Simulation summary

Compound, Space group, System, Functional, Remark, Result
D022 VPd3, I4/mmm, "Au substituting for Pd (site 1 of 2), 1 in 24", DFT (PBEsol), doubtful, cell length a 3.821 Å; cell parameter along the c axis 7.735 Å; average of the 12 shortest interatomic distances from the doping site 2.736 Å; atomic volume change ΔΩ/Ω0 0.738 %
Co6MoTi, "P4/mmm, No. 123", -, DFT (PBEsol), -, cell length a 3.534 Å; cell parameter along the c axis 7.065 Å
Sc6Ag5Bi, C2/m, "Nb substituting for Sc (next to 6 Ag, 2 Bi and 6 Sc), 1 in 12", r2SCAN meta-GGA, -, cell length a 8.422 Å; b-axis lattice constant 14.70 Å; cell parameter along the c axis 4.850 Å; average of the 14 shortest interatomic distances from the doping site 3.200 Å; atomic volume change ΔΩ/Ω0 -1.319 %
Mn5ZnGa4, P4/mmm, "Ge substituting for Ga (site 1 of 2), 25% Ge", DFT (PBEsol), -, cell length a 2.687 Å; cell parameter along the c axis 17.62 Å; average of the 12 shortest interatomic distances from the doping site 2.609 Å; atomic volume change ΔΩ/Ω0 0.191 %